Computed values

| Compound | Space group | Case | Functional | Remark | Density of electronic states g(E) within roughly 0.4 eV on either side of the Fermi level [states/eV per atom] |
|---|---|---|---|---|---|
| Sc2Pt4Zn3 | C2/m | - | rSCAN | - | 0.317 |
| Y3CuO | Cmcm | - | r2SCAN+rVV10 | - | 0.731 |
| YRuPdSi2 | I-4m2 | neutral interstitial H, 25-atom cell | DFT (LDA) | - | 0.452 |
| TaMoS3Se | R3m | - | vdW-DF3-opt1 | doubtful: the cells may differ in a second way, such as a distortion that only some of them made, so their differences needn't come from the stated change | 0.375 |
| Ti6CuGa2 | P-62m | neutral Ga vacancy, 27-atom cell | hybrid DFT (HSE06) | - | 0.834 |
| Zr2Ti4MoN7 | P-1 | - | hybrid DFT (HSE06) | - | 0.351 |
| HfPt4Se9Te | P3m1 | neutral missing Pt atom (site 4 of 4), 45-atom cell | BEEF-vdW | - | 0.332 |
| K3ZnF6 | I4/m | - | r2SCAN+D3(BJ)-ATM+SOC | - | 0.560 |
| YHf2Zn6 | P6/mmm | neutral Zn-on-Hf antisite, 27-atom cell | mBEEF | doubtful: the average over energy may be far from the value at the Fermi level itself, and can even change the other way | 0.557 |
| In5AlN3As3 | Cm | Se substituting for As (site 2 of 3), 1 in 9 | DFT (PBEsol) | - | 0.102 |
| Y4RuPt3 | P4/mmm | neutral antisite Ru on the Y sublattice (14-fold site), 32-atom cell | DFT (PBEsol) | - | 0.647 |
| Zr5Te4 | I4/m | Ta dopant on a Zr site (12-fold site), 4% Ta | DFT (r2SCAN) | - | 0.592 |